First-principles data

the reaction of adsorbed HfI₂ with adsorbed H to form adsorbed HfI and HI on the Si-terminated (210) surface of HfSi (lattice constants b < c < a) was studied in optB88-vdW//rev-vdW-DF2 (remark: the same calculation in rev-vdW-DF2 missed its lab check; the saddle is only one stage's, and another may be higher; DFT didn't follow the whole path), where its barrier height from the separately adsorbed reactants equals 2.74 eV.